DFT results

Calculations on recoil-free γ-ray resonance absorption by iridium-193 in cubic Sr4Ir6O19 (#197) with r2SCAN yield a δ(Ir) relative to metallic Ir of 0.03 mm/s.
Calculations on tetragonal Y3RhIr2 (#123) with r2SCAN yield a volume-specific absorption cross-section σ_abs/V of a small sphere in H₂O (400–700 nm) of 25 μm²/μm³ and a volume-specific absorption cross-section σ_abs/V of a small sphere in H₂O (700–1350 nm) of 4.5 μm²/μm³.
With r2SCAN, we obtain for orthorhombic Fe3Pt (#47) a real part of the dielectric function at 633 nm of -3.7 and an imaginary part of the dielectric function at 633 nm of 22.
Calculations on orthorhombic C4H4IN3 (#64) with r2SCAN+rVV10 yield a mean Bader atomic volume of carbon of 8.3 Å³, a mean Bader atomic volume of hydrogen of 4.8 Å³, a mean Bader atomic volume of nitrogen of 15.6 Å³ and a mean Bader atomic volume of iodine of 43.5 Å³.
Calculations on orthorhombic Ba2PdZrSe5 (#36) with r2SCAN+rVV10 yield a formation energy per atom of -1.59 eV/atom.
With r2SCAN+rVV10 shifted to the HSE06 gap, we obtain for trigonal KTbMgBr6 (#163) a refractive index n (λ → ∞) of 1.77, a clamped-ion dielectric permittivity ε(∞) of 3.12, a RI at 589 nm of 1.80, a birefringence in the long-wavelength limit of 0.020, a birefringence value (Δn) at λ = 589 nm of 0.023 and a V-number of 32.
With r2SCAN, we obtain for triclinic CuZnP2O7 (#2) a calculated minimum direct band gap of 1.88 eV.
Calculations on orthorhombic Ca2InAlS5 (#36) with r2SCAN yield a CBM effective mass of 0.86 m₀.
With r2SCAN, we obtain for orthorhombic Rh8Zn5B4 (#65) a bulk elastic modulus of 217 GPa.
Calculations on CaLa2Ag (Immm) with r2SCAN yield an unscreened Drude plasma frequency ħω_p of 3.21 eV, a smallest principal Drude plasma energy ħω_p of 2.67 eV, an energy of the lowest-lying plasmon of 10.29 eV, a −Re(ε)/Im(ε) at a wavelength of 633 nm of 0.57, an absorptance averaged over the solar spectrum in the opaque limit of 34 % and a luminous transmittance of a 10 nm thick film of 27 %.
With r2SCAN, we obtain for tetragonal Ag2MnGaS4 (#82) a magnetic moment of 0.50 Bohr magnetons per atom.
Calculations on orthorhombic ordered CsBr0.25Cl0.75 (#65) with r2SCAN+rVV10 yield a conduction-band density-of-states effective mass of 0.40 m₀, a N_c at 300 K of 6.5e+18 cm^-3, an energy separation to the next conduction band of 0.30 eV, an effective hole mass of 5.1 m₀, a m_h* (DOS) of 10 m₀ and an effective DOS N_v (T = 300 K) of 8e+20 cm^-3.
Calculations on monoclinic Sr2MgAu2 (#12) with r2SCAN yield a calculated E_gap of 0.00 eV.
With r2SCAN, we obtain for hexagonal Y3CrAl3Si2 (#189) a bulk elastic modulus of 91 GPa.
With r2SCAN, we obtain for Ca5CuZn4 (P4/mmm) a distance between the nearest calcium and copper atoms of 3.10 Å and a distance between the nearest calcium and zinc atoms of 3.15 Å.
With r2SCAN, we obtain for tetragonal SrNi4Zn8 (#139) a magnitude of e²qQ/h at the Ni site of 13.9 MHz and a highest-frequency Ni NQR line of 6.95 MHz.
With r2SCAN, we obtain for hexagonal LaRh6Ge3As (#187) a (ρλ)_max (worst transport axis) of 24.7 ×10⁻¹⁶ Ω m².
With r2SCAN, we obtain for orthorhombic WRuPd (#63) a CIELAB lightness of 83, a colour parameter a* of 0.00, a colour coordinate b* of 2 and a C* of 2.
Calculations on chalcopyrite CuGaSe2 with r2SCAN yield a barycentre of the filled part of the Se 4p band referenced to the valence band edge E_v of -3.90 eV.
With r2SCAN+rVV10, we obtain for tetragonal SrMgBi2 (#129) a Bi 6s electron count per atom (filled states) of 1.8, a centre of gravity of the occupied Bi 6s states with respect to the Fermi energy of -10.82 eV, a Bi 6p electron count per atom (filled states) of 4.3 and a centre of gravity of the occupied Bi 6p states with respect to the Fermi energy of -2.30 eV.
With r2SCAN, we obtain for SrBe3O4 (P-62c) a Pugh's ratio B/G of 1.74, a v_l of 8.45 km s⁻¹, a v_t of 4.82 km s⁻¹, a mean sound velocity v_m of 5.36 km s⁻¹, a Debye temperature T_D of 737 K and a minimum lattice contribution to the thermal conductivity of 2.1 W m⁻¹ K⁻¹.
Calculations on orthorhombic EuAuIn2 (#63) with r2SCAN yield a magnitude of e²qQ/h at the In site of 107 MHz and a highest-frequency In NQR line of 17.3 MHz.
Calculations on orthorhombic CaLaGa3 (#63) with r2SCAN yield an absorptive part ε_2 of the interband dielectric function averaged from 800 to 2500 nm of 21.
Calculations on trigonal Ti3MnC2As2 (#156) with r2SCAN yield a mean atomic volume of 12.8 Å3/atom.
Calculations on monoclinic Eu2Pt2In (#15) with r2SCAN yield a magnetisation μ_0M of 1.37 T and a degree of spin polarisation at the Fermi energy of 53 %.
With r2SCAN+rVV10, we obtain for C14H9NOS (P21) a CBM effective mass of 12.00 m₀.
With HSE06, we obtain for monoclinic Tl2Ag2UTe4 (#12) a calculated minimum direct band gap of 1.36 eV.
Calculations on tetragonal K3Ag2Cl7 (#139) with r2SCAN+rVV10 yield a real part of the dielectric function at 633 nm of -0.30 and an imaginary part of the dielectric function at 633 nm of 0.77.
Calculations on cubic Mg4Ir7Ge6 (#229) with r2SCAN yield an interband ε_2 at 0.5 eV of 36, an interband ε_2 at 0.75 eV of 21, an interband ε_2 at 1 eV of 17, an interband ε_2 at 1.25 eV of 14, an interband ε_2 at 1.5 eV of 11 and an interband ε_2 at 2 eV of 15.
Calculations on rhombohedral YRh3H6 (#155) with r2SCAN yield a distance between the nearest rhodium and hydrogen atoms of 1.76 Å and a distance between the nearest yttrium and hydrogen atoms of 2.36 Å.
With r2SCAN+U+rVV10, we obtain for RbMnI2Cl (P4/mmm) a distance between the nearest manganese and chlorine atoms of 2.47 Å, a distance between the nearest manganese and iodine atoms of 2.93 Å and a distance between the nearest rubidium and iodine atoms of 3.83 Å.
With r2SCAN, we obtain for LaScMgSn2 (I-4m2) a distance between the nearest magnesium and tin atoms of 2.90 Å, a distance between the nearest scandium and tin atoms of 2.90 Å, a Sn–Sn nearest-neighbor distance of 2.90 Å and a distance between the nearest lanthanum and tin atoms of 3.56 Å.